Computed values

With transition-state theory on ωB97M-V//r2SCAN+rVV10, we obtain for the reaction AlMe3 → AlMe2* + Me* (AlMe3 = trimethylaluminium) on amorphous Al$_{2}$O$_{3}$ with 7.2 OH/nm² (10 Pa gas pressure, 1.11 nm² cell) (remark: r2SCAN+rVV10 missed its lab check on sticking probabilities; includes a surface proton's move; one patch of a glass that a learned potential made; other bonds change too; the product can fall back, so it assumes a further step that takes 1 s; the slab has a lower form; with estimated vibrations) a log10 of the net rate per site in s⁻¹, ignoring competing reactions (150 °C) of 1.5, a log10 of the net rate per site in s⁻¹, ignoring competing reactions (250 °C) of 1.0, a log10 of the net rate per site in s⁻¹, ignoring competing reactions (350 °C) of 0.3 and a log10 of the net rate per site in s⁻¹, ignoring competing reactions (450 °C) of -1.7.
With PBEsol, we obtain for Cu at the (11-21)[1-100] symmetric tilt grain boundary in hcp Ru (one solute atom per 0.84 nm²) (remark: only its sign in r2SCAN was checked against measurements) a Rice-Wang change in the work of separation per solute atom (negative if embrittling) (solute at its most stable site on either fracture surface) of -1.00 eV.
Calculations on polar orthorhombic (Pca21) Hf$_{0.5}$Zr$_{0.5}$O$_{2}$ with Zn on 6.25% of the cation sites and compensating vacancies on 3.12% of the O sites (stress-free, single Hf$_{15}$Zr$_{15}$Zn$_{2}$O$_{62}$ special quasirandom structure, collective polarization reversal through the nonpolar tetragonal intermediate) with HSE06 on r2SCAN+rVV10 geometries (remark: not checked against measurements) yield a switching barrier of 36.8 meV per formula unit.
With (RPA+rSE)@PBEsol//r2SCAN+rVV10, we obtain for the reaction N(surface) + 3 HCl(g) → 3 Cl(surface) + NH3(g) on rearranged form of bare β-Si3N4(0001), after replacing 2.0 N per nm² by 3 Cl each (1.50 nm² cell) (remark: not checked against measurements; a rebuilt layer, which a real surface needn't reach; its edge-sharing tetrahedra may be unusually reactive) a mean reaction energy (from zero up to this coverage) of -7.14 eV.
Calculations on substitutional Mg in bcc Ta with PBEsol (remark: this method missed its lab check) yield an isotropic principal value of the elastic dipole (positive if it expands the crystal) of 2.0 eV.
Calculations on HfCl$_{4}$/freestanding 1L-MoS$_{2}$ with V_S in the top S plane at a concentration of 1 per 16 sites of that plane (0.72 intact molecules per nm²) with RPA+rSE@PBEsol//r2SCAN+rVV10 (remark: not checked against measurements) yield an adsorption energy (negative if bound) of -0.53 eV.
With ωB97M-V/SMD//B3LYP-D4, we obtain for Ge-Ge bond oxidation by aqueous peracetic acid (Ge cluster model GeHF$_{2}$-GeH$_{3}$) (reactants plus 3 explicit H2O, etchant conc. 1 M, multistep oxidative route) (remark: this method missed its lab check) a Gibbs energy of the reactant complex relative to the separated reactants (25 °C) of 20.1 kJ/mol, a Gibbs energy of the intermediate relative to the separated reactants (adduct, 25 °C) of 46.9 kJ/mol, a Gibbs energy of the second transition state relative to the separated reactants (2 Ge-O bonds form, Ge-Ge breaks and O-O breaks, 25 °C) of 115.6 kJ/mol and a Gibbs energy of the product complex relative to the separated reactants (25 °C) of -360.8 kJ/mol.
With DLPNO-CCSD(T)/CBS//B3LYP-D4 plus ωB97M-V/SMD solvation, we obtain for Si–Ge bond cleavage in SiH$_{3}$-GeH$_{3}$ (a cluster model of SiGe) by HF in aqueous solution (3 additional explicit H₂O, etchant at 1 mol L⁻¹, associative reaction path) (remark: this method missed its lab check; the change with temperature is unreliable; ωB97M-V's barriers for Ge and SiGe are far above those from measured etch rates) a log10 of the Eyring rate per bond in s⁻¹ (80 °C, 1 mol/L of etchant) of -2.3.
With ωB97M-V//ωB97X-D3(BJ), we obtain for electron-impact dissociative attachment of CHF=CF gas producing C$_{2}$F$_{2}$ + H⁻ (parent molecule: 1,2-difluorovinyl radical) (remark: not checked against measurements) a thermochemical threshold energy at 0 K of 1.91 eV.
Calculations on dimethylbis(methylcyclopentadienyl)hafnium adsorbed on hydroxylated m-ZrO$_{2}$($\bar{1}$11), bridging OH coverage 4.5 nm⁻² (cell footprint 1.33 nm²) with HSE06-D3(BJ)//r2SCAN+rVV10 (remark: not checked against measurements) yield a molecular adsorption energy (negative if bound) of -1.36 eV.
With DD-PBE0 on HSE06 geometries, we obtain for a Ti-on-Hf substitution in ZrHfO$_{4}$ (Pc) (polar orthorhombic phase, Hf and Zr in alternate (001) planes, charge +2, spin 1, about C1 symmetry, nucleus: O with 1 Ti at 2.08 Å, 1 Hf at 2.14 Å, 1 O at 2.24 Å and 1 Zr at 2.34 Å, 2.59 Å from the atom with the most spin) (remark: a lower, rearranged state exists) an isotropic ¹⁷O hyperfine coupling a of -31.4 MHz, an axial ¹⁷O hyperfine coupling b (A∥ = a + 2b) of -37.9 MHz, a quadrupole coupling eQVzz/h of ¹⁷O of -6.72 MHz and a net spin on the atom (in its Voronoi cell) of 0.535 electrons.
With harmonic transition-state theory on optB88-vdW//rev-vdW-DF2, we obtain for the reaction TaH* + H* → Ta* + H2* on N-terminated ε-TaN(10-11) (remark: the same calculation in rev-vdW-DF2 missed its lab check on barriers; probably too high; no saddle, and the path may rise further; a reactant or product has no intact minimum) a log10 of the forward rate constant in s⁻¹ (200 °C, per site at unit coverages) of -5.1, a log10 of the forward rate constant in s⁻¹ (300 °C, per site at unit coverages) of -1.2 and a log10 of the forward rate constant in s⁻¹ (400 °C, per site at unit coverages) of 1.5.